Computed values

LiMgZnMn3O8 (space group R3m), -0.75% biaxial strain in the (0001) plane | SevenNet-l3i5 (machine-learned potential) | E(ε) − E(0): 0.955 meV per atom | average in-plane stress (tensile positive): -1.921 GPa
Ge2HfO8Zr (space group No. 3) | DFT-PBEsol | electron effective mass: 0.47 m₀